Simulation summary

amorphous Ga-Zn oxide (Ga:Zn = 1:2), Ga atom (bonded to 4 O at 1.82 to 1.87 Å), defect-free, quenched sample 3 by HSE06 on r2SCAN geometries (remark: such values missed their lab check; a learned potential made the glass; the sign means little, as η is near 1) → ⁷¹Ga quadrupolar coupling constant C_Q -18.4 MHz
wurtzite GaN (P6_3mc, hexagonal), V_Ga-Zn_Ga associate, charge -1, spin 3/2, about C1 symmetry by PBEsol on HSE06 geometries → total spin-up minus spin-down population of the Ga atoms 0.02 electrons, total spin-up minus spin-down population of the N atoms 2.96 electrons, total spin-up minus spin-down population of the Zn atoms 0.02 electrons
the gas-phase protolysis Si(CH3)2(OH)2 + H2O → Si(CH3)(OH)3 + CH4 by ωB97M-V//ωB97X-D3(BJ) → Eckart κ(T) for the highest transition state at T = 100 °C 3.7, Eckart κ(T) for the highest transition state at T = 200 °C 2.1, Eckart κ(T) for the highest transition state at T = 300 °C 1.6, Eckart κ(T) for the highest transition state at T = 400 °C 1.4
reduced-density amorphous InGaZnO4 (ρ = 5.24 g cm⁻³), O atom (bonded to 2 In and 1 Ga; 3.58 Å from the defect) at interstitial H (charge +1; as a hydroxyl; nearest metals Ga at 2.4 Å, In at 2.6 Å, Zn at 2.7 Å, Ga at 2.9 Å and Zn at 3.4 Å) by LAK on r2SCAN geometries (remark: such values missed their lab check; a learned potential made the glass) → ¹⁷O C_Q 5.07 MHz
Ge4Se3S (P-1, triclinic), point defect Ir_Ge, an ordered alloy, on the 2i site with 1 S + 2 Se neighbours at a mean 2.53 Å by DD-RSH-CAM → shortest Ir–S separation, defect charge +1 2.40 Å, Ir dopant offset from the lattice site at q = +1 0.95 Å, shortest Ir–S separation, defect charge 0 2.41 Å, Ir dopant offset from the lattice site at q = 0 0.94 Å, shortest Ir–S separation, defect charge -1 2.42 Å, Ir dopant offset from the lattice site at q = -1 0.92 Å
Si0.5Ge0.5(100)-(2×1), with one Cl on each dimer atom, etch step H(g) → H (on its neighbour Si), with the surface's Ge-Si parted (the first reaction of H• near the Ge-Si dimer bond of (*Si)2(*SiCl)GeCl), near the site: one Si atom starts bonded to Cl at 2.04, Ge at 2.38, Ge at 2.39, Ge at 2.46 Å, 1.22 nm² cell by RPBE//r2SCAN+rVV10 (remark: not checked against measurements; its electronic state is in doubt; one random arrangement of the alloy) → reaction energy ΔEr from the isolated reactants to the product -0.92 eV
Si (Fd-3m, cubic), interstitial Mg at the perfect screw dislocation, Burgers vector 1/2⟨110⟩, line along ⟨110⟩, core structure: glide set, reconstructed with a double period, one defect per 15.4 Å of line by dielectric-dependent r2SCAN hybrid on r2SCAN geometries (remark: the same calculation in r2SCAN missed its lab check; the clean core has a lower form, which was corrected for; an electronic state is unsure) → dislocation binding energy with the Fermi level at the middle of the band gap, positive if attractive, defect charge +2 in the bulk and +1 at the dislocation core 1.18 eV
reaction Rh(CH3C(O)CHC(CH2)O)(cod)* → Rh(cod)* + CH3C(O)CHC(CH2)O* on Rh(100), cod: 1,5-cyclooctadiene by rev-vdW-DF2 (remark: this method puts whole depositions too far uphill; a bond is so stretched that an adsorbate may be little more than its pieces) → energy change of the surface reaction, each species adsorbed on its own -0.42 eV
S-doped Mo(111) (one substitutional dopant, site 2.5 Å below the surface) by RPBE on rescaled rev-vdW-DF2 geometries (remark: the same calculation in rev-vdW-DF2 missed its lab check on pure metals) → formation energy of substitutional S on the Mo site relative to H2S(g) − H2(g) and Mo(s) 1.95 eV, solute segregation energy (zero at the corresponding site 5.2 Å deep, negative where this site is more stable) -0.02 eV
product complex of the gas-phase protolysis Rh(EtCp)(chd) + N2H4 → Rh(NH2NH)(chd) + EtCpH, singlet; EtCpH: 1-ethylcyclopentadiene, chd: 1,3-cyclohexadiene by ωB97X-D3(BJ) → distance between the Rh and C atoms whose bond is broken in the reaction 2.23 Å, bond order (Mayer) of the Rh–C bond broken on going from reactants to products 1.00, distance between the H and N atoms whose bond is broken in the reaction 2.39 Å, bond order (Mayer) of the H–N bond broken on going from reactants to products 0.00, rhodium–nitrogen distance for the bond that the reaction forms 2.04 Å, rhodium-nitrogen bond order from Mayer analysis for the bond that the reaction forms 1.10
LiNbO3 (R3c, rhombohedral), (10-11) surface, LiNbO3-type structure, 16.9 Å slab, relaxed in the 1×1 cell, a corrugated cut whose sides interlock by 0.60 Å, with O outermost on both sides, on one of the slab's two faces, for the O atom 2.22 Å below the outermost atom by r2SCAN (remark: may depend on the slab's thickness; the slab may have begun to change phase, so it may depend on the thickness) → atomic displacement along the outward surface normal from the bulk-truncated position 0.03 Å, lateral displacement relative to the bulk-terminated position 0.23 Å, net Bader charge -1.24 e, closest O-Nb contact 1.947 Å
SiH3N(CH3)2 adsorbed on Si-terminated IrSi(011) (axes b < a < c) precovered with 7.6 Cl per nm², 1.57 nm² cell by RPBE//rev-vdW-DF2 (remark: the same calculation in rev-vdW-DF2 missed its lab check on clean surfaces; it may split as it lands; a pose with a barely broken bond is lower; an adsorbed state may be short-lived; it binds differently on the clean surface) → weakening of adsorption relative to the clean surface (positive if weaker) 0.52 eV
MgZn3Se4 (P-43m, cubic), point defect Zr_Zn, an ordered alloy by HSE06 → zero-phonon line for hole capture in charge state +1 1.41 eV, relaxation energy for hole capture in charge state +1 0.37 eV, mean energy of the phonons coupled to hole capture by a centre of charge +1 26 meV, S (Huang–Rhys, lower bound) for h⁺ capture at q = +1 14.1, classical hole capture barrier from the configuration coordinate diagram (initial charge +1) 0.72 eV, luminescence peak if a centre of charge +1 captures a hole radiatively 1.03 eV
α-Al2O3, point defect Re_Al, charge -1, spin 1/2, about C1 symmetry by PBEsol on HSE06 geometries → total spin-up minus spin-down population of the Al atoms 0.03 electrons, total spin-up minus spin-down population of the O atoms 0.23 electrons, total spin-up minus spin-down population of the Re atoms 0.74 electrons
diamond-cubic Ge (Fd-3m, cubic), point defect Pt_i, neutral, 1e20 defects/cm³ by PBEsol (partly with r2SCAN force constants) + T-matrix and Boltzmann transport (remark: the same calculation in r2SCAN missed its lab check; from a small supercell, whose images affect the defect strongly; the host's gap nearly or wholly closes in this functional; rough, as an atom is too loosely held to be harmonic; sensitive to a small gap between the defect's levels) → defect contribution to the mean phonon scattering rate at 0.5 THz 0.22 ns⁻¹, defect contribution to the mean phonon scattering rate at 1 THz 85 ns⁻¹, defect contribution to the mean phonon scattering rate at 1.5 THz 30 ns⁻¹, defect contribution to the mean phonon scattering rate at 2 THz 75 ns⁻¹, defect contribution to the mean phonon scattering rate at 3 THz 88 ns⁻¹, defect contribution to the mean phonon scattering rate at 4 THz 58 ns⁻¹
an extra Ni atom in amorphous GeO2, charge +2, Fermi level at mid-gap, mean over cells' lowest sites by r2SCAN+rVV10 on r2SCAN geometries (remark: not checked against measurements; a learned potential made the glass) → dissolution energy relative to bulk Ni 0.17 eV, solution energy relative to a free nickel atom -4.68 eV
W on Ga's site with added H near the interface of amorphous HfO2 on amorphous InGa3Zn2O8, 1.5 Å into the amorphous InGa3Zn2O8 from interface 1 by r2SCAN (remark: one site in one model; includes a wider rearrangement of the stack; binding against interstitial H probably comes from the glass's unlike sites, not an attraction; not checked against measurements) → Eb (positive if bound) vs. interstitial H 4.9 Å into amorphous InGa3Zn2O8, EF at mid-gap of amorphous InGa3Zn2O8 0.54 eV
In2O3 in the amorphous state, O atom (of a hydroxyl; neighbours In at 2.10 Å (which has 5 O), In at 2.27 Å (6 O); H at 0.981 Å; 0.98 Å from the defect) at interstitial H (charge +1; as a hydroxyl; nearest metals In at 2.6 Å, In at 2.6 Å, In at 2.6 Å, In at 2.7 Å and In at 2.8 Å), 1 eV broadening, energy scale calibrated to ZnO's measured peak by LAK with a full core hole on r2SCAN geometries (remark: such values missed their lab check; a learned potential made the glass) → O K-edge absorption onset at a cross section of 0.25 Mb 532.85 eV, O K-edge XAS centroid (528–548 eV) 539.57 eV, O K-edge XAS peak position (1st of 3 peaks) 538.7 eV, energy of the 2nd of 3 peaks in the O K-edge XANES 542.6 eV, O K-edge XAS peak energy E_peak (3rd of 3) 546.8 eV
amorphous indium gallium zinc oxide with an atomic ratio of In:Ga:Zn = 2:1:3, O atom (bonded to 3 In; 3.64 Å from the defect) at interstitial H (charge -1; as a hydroxyl; nearest metals Ga at 2.3 Å, In at 2.7 Å, Zn at 2.7 Å, In at 2.9 Å and In at 3.0 Å) by r2SCAN (remark: such values missed their lab check; a learned potential made the glass; the structure isn't a minimum in HSE06; it may ionize in a larger cell; metals trap two of the electrons, and in HSE06 such forms are almost never as stable as charge +1; the sign means little, as η is near 1) → ¹⁷O C_Q -4.20 MHz, asymmetry parameter η of the electric field gradient tensor 0.93
V_Si near the SiO2/Si0.75Ge0.25(110) interface (Si0.75Ge0.25 pseudomorphic to Si), 8.5 Å into the Si0.75Ge0.25 from interface 2, at a site bonded to 1 Ge + 3 Si by HSE06 (remark: one site in one model) → net spin magnetic moment in charge state 0 0.00 μ_B, closest Si···Ge approach across the vacancy at charge state 0 2.83 Å
reaction SiHCl3* → SiCl3* + H* on Si-terminated MnP-type RhSi(011) (axes b < a < c) precovered with 12.6 Si per nm², 1.58 nm² cell by harmonic transition-state theory on rev-vdW-DF2 (remark: this method missed its lab check on clean surfaces' barriers; the search may have missed a lower arrangement of the layer; may be too fast, as any rise to the separated fragments isn't counted) → log10 of the forward rate constant in s⁻¹ at 200 °C 8.9, log10 of the forward rate constant in s⁻¹ at 300 °C 9.4, log10 of the forward rate constant in s⁻¹ at 400 °C 9.8, log10 of the reactive sticking probability at 300 °C -3.0
AlAs (space group F-43m) doped with 6.8×10²⁰ cm⁻³ Te occupying 3.12% of the As sublattice, periodic array of neutral dopants, at the undoped r2SCAN lattice, no spin-orbit coupling by HSE06 on r2SCAN geometries (remark: not checked against measurements) → VBM energy of the doped crystal relative to the pristine VBM, after alignment at the host cores -0.048 eV, remaining spectral weight at the top of the valence band 100 %, Te-projected weight of the valence-band edge 2.8 %, ΔE_CBM (doped minus undoped, host cores aligned) -0.071 eV, Bloch spectral weight of the CB edge 100 %, Te share of the CB edge 2.7 %
indium gallium oxide (amorphous, 1 In per 1 Ga), O atom (bonded to 1 In and 2 Ga at 1.85 to 2.11 Å), defect-free, quenched sample 7 by r2SCAN (remark: such values missed their lab check; a learned potential made the glass) → ¹⁷O C_Q 6.15 MHz, asymmetry parameter η of the electric field gradient tensor 0.28
regular Zn atom (as a self-trapping site) near the interface of amorphous Al2O3 on amorphous InGaZn4O7, 0.4 Å into the amorphous InGaZn4O7 from interface 2, at a site bonded to 4 O, Fermi level at the VBM of amorphous InGaZn4O7 by HSE06 (remark: one site in one model; not checked against measurements) → formation energy from the neutral site as built, charge 0 0.00 eV